crystal & space group & method & static index of refraction (electronic only) & high-frequency relative permittivity & RI at 589 nm & optical anisotropy Δn in the long-wavelength limit & optical birefringence at 589 nm & direct-transition absorption onset at α = 1 × 10⁴ cm⁻¹ [eV] \\
\hline
Tl2GeBr4 & #12 & r²SCAN+rVV10 shifted to the HSE06 gap & 2.41 & 5.83 & 2.61 & 0.140 & 0.193 & 2.44 \\